potassium gadolinium molybdate (KGdMo2O8) (P-1, no. 2); r²SCAN; elastic constant (C44) 27.5 GPa; elastic constant (C55) 27.2 GPa; elastic constant (C66) 30.6 GPa; elastic constant (C14) 7.1 GPa; elastic constant (C15) 2.7 GPa; elastic constant (C16) 1.7 GPa
TaPd6Ga (P4/mmm, no. 123); r²SCAN; elastic constant (C11) 287 GPa; elastic constant (C12) 155 GPa; elastic constant (C13) 153 GPa; elastic constant (C33) 271 GPa; elastic constant (C44) 99.6 GPa; elastic constant (C66) 111 GPa